Calculated properties

According to r2SCAN+rVV10, one Kr atom in amorphous Ta2O5 (at one cell's lowest site, centred 2.34 Å from the nearest atom of the undisturbed glass, closest contact Kr to O 2.70 Å, at rest) (remark: a learned potential made the glass) has a Bader charge of Kr of 0.03 e, a largest displacement of an atom of the glass of 0.37 Å and a strain energy of the glass of 0.43 eV.